First-principles data

Q: What does DFT-r2SCAN give for an O atom (bonded to 1 In, 1 Ga and 2 Zn; 3.04 Å from the defect) at an O vacancy (charge 0; the missing O was bonded to 1 Ga and 2 Zn; nearest metals Ga at 1.5 Å, Zn at 1.6 Å, Zn at 1.7 Å, Zn at 3.2 Å and Ga at 3.3 Å) in a-InGaZnO (In:Ga:Zn = 1:1:2) (remark: such values missed their lab check; a learned potential made the glass)?
A: The C_Q(¹⁷O) is 3.07 MHz and the asymmetry parameter of the nuclear quadrupole interaction is 0.62.